tetragonal Nb3Ag intermetallic (P4/nmm) was studied in DFT (PBEsol), where its frequency of the lowest Γ-point optical mode (negative values denote imaginary frequencies) equals 47.50 1/cm.
Within WC, cubic Si3Bi4 (P-43m) is found to have a frequency of the lowest Γ-point optical mode (negative values denote imaginary frequencies) of 37.86 1/cm.
tetragonal YGaH4F2 (I4/mmm) was studied in DFT (PBEsol), where its frequency of the lowest Γ-point optical mode (negative values denote imaginary frequencies) equals -253.2 1/cm.
Hf2FeCd (P4/mmm) was studied in PET-OMat-S (machine-learned potential), where its frequency of the lowest Γ-point optical mode (negative values denote imaginary frequencies) equals 63.52 1/cm.